{"compound": "ZrSi2", "space_group": "Cmcm", "method": "RPBE on rescaled r2SCAN geometries", "remark": "not checked against measurements", "bulk ballistic conductance per area at 300 K (along [001]) [×10¹⁵ S/m²]": 0.381}
{"compound": "tetragonal diplatinum silicide", "space_group": "I4/mmm", "method": "RPBE on rescaled r2SCAN geometries", "remark": "not checked against measurements", "bulk ballistic conductance per area at 300 K (along [1-1-1]) [×10¹⁵ S/m²]": 0.784}
{"compound": "trigonal Al3 Ni2", "space_group": "P-3m1", "method": "r²SCAN", "remark": "not checked against measurements", "bulk ballistic conductance per area at 300 K (along [1-210]) [×10¹⁵ S/m²]": 0.569}
{"compound": "cubic Al2 Sc1", "space_group": "Fd-3m", "method": "PBEsol on rescaled r2SCAN geometries", "remark": "not checked against measurements", "bulk ballistic conductance per area at 300 K (along [001]) [×10¹⁵ S/m²]": 0.533}
{"compound": "tetragonal ditantalum silicide", "space_group": "I4/mcm", "method": "RPBE on rescaled r2SCAN geometries", "remark": "not checked against measurements", "bulk ballistic conductance per area at 300 K (along [1-1-1]) [×10¹⁵ S/m²]": 0.443}